{"formula": "Ge1 Se3 Si1", "sg": "C2/m", "xc": "Slack's formula on optB86b-vdW's elastic constants", "Slack-model lattice thermal conductivity κL at 300 K [W/(m·K)]": 1.8}